DFT results

- monoclinic O13 Rb2 Ti6 (C2/m, #12), neutral Va_O center (site 3 of 7), 42-atom cell: SOGGA net μ_spin per cell 2 μ_B, maximum local spin moment 0.314 μ_B
- rhombohedral Al2 As3 Ga3 N2 (R3m, #160), (11-20) face, 7.3 Å film: HSE03 ionization energy 5.43 eV
- rhombohedral BiFeO3 (R3c): HSE06 calculated largest gap near EF 3.437 eV, calculated E_gap (HOMO-LUMO) 3.437 eV, maximum local spin moment 4.065 μ_B [experimental value: ordered moment 3.7 μB (perovskite, for Fe, neutron diffraction)]
- orthorhombic Mn1 Pt3 Si4 Sr2 (C222, #21), Pd_Pt center (4-fold site), 1 in 9: r2SCAN density of states N(E) averaged over approximately EF ± 0.4 eV 0.426 states/eV per atom, near-EF spin polarization 1.95 %, net μ_spin per cell 10.26 μ_B, maximum local spin moment 3.701 μ_B
- Ruddlesden-Popper Ba2SnO4, As_O center (next to 1 Sn), 1 in 20: r2SCAN+D3(BJ) net μ_spin per cell 1 μ_B, maximum local spin moment 0.353 μ_B
- trigonal Al5 N6 Sc1 (P31m, #157), (10-10) face, 9.6 Å film: MACE-MPA-0 (machine-learned potential) surface energy per unit area 2.07 J m⁻²
- tetragonal Fe4 Mn1 Ni5 (P4/m, #83), (110) face, 11.7 Å film: r2SCAN workfunction 4.13 eV
- orthorhombic N1 Sn1 Zr3 (Cmcm, #63), (100) face, 5.1 Å film: r2SCAN surface energy per unit area 1.93 J m⁻²
- monoclinic S6 Se2 Sn3 Ta1 (Pm, #6), two-dimensional structure, 1 layer: r2SCAN+D3(BJ) density of states N(E) averaged over approximately EF ± 0.2 eV 0.144 states/eV per atom
- orthorhombic O8 Si1 Ti2 Zr1 (Cmmm, #65), (100) face, 9.5 Å film: r2SCAN CBM depth below vacuum 5.24 eV
- rhombohedral Co1 Fe4 Ga2 (R-3m, #166), Os_Fe center (next to 3 Co, 7 Fe and 4 Ga), 1 in 16: HSE06 density of states N(E) averaged over approximately EF ± 0.4 eV 0.317 states/eV per atom, near-EF spin polarization -30.19 %, maximum local spin moment 3.049 μ_B
- orthorhombic F5 In1 Ti1 (Imm2, #44), (010) face, 13.4 Å film: r2SCAN (remark: doubtful: it includes the strain energy of another functional's geometry) surface energy per unit area 0.09 J m⁻²